{"formula": "Pb2Ti2O5S", "sg": "Amm2", "xc": "DFT-PBE", "B_0 [GPa]": 60}
{"formula": "Li₃YBi₂", "sg": "P3̄m1, #164", "xc": "PET-OMAD-S (machine-learned potential)", "E_form [eV/atom]": -0.72}
{"formula": "Ag₃In₄Sb", "sg": "Pm, #6", "xc": "MACE-MPA-0 (machine-learned potential)", "B_0 [GPa]": 40}
{"formula": "K2TaNbO6", "sg": "Imm2", "xc": "PW91", "alloy formation enthalpy from the Amm2 parent compounds KNbO₃ and KTaO₃ [meV atom⁻¹]": 3.085}
{"formula": "WMo₆", "sg": "C2/m, #12", "xc": "PET-OMAD-S (machine-learned potential)", "B_0 [GPa]": 265}
{"formula": "InGaAlAs3", "sg": "Imm2", "case": "(010) surface, 4.1 Å film", "xc": "PET-OMAD-S (machine-learned potential)", "surface energy σ [J m-2]": 0.55}
{"formula": "InGaBi2", "sg": "P-4m2", "xc": "MACE-MPA-0 (machine-learned potential)", "E_form [eV/atom]": 0.02}
{"formula": "Cd₂HgSeTe₂", "sg": "P3m1, #156", "xc": "PET-OMat-S (machine-learned potential)", "B_0 [GPa]": 37}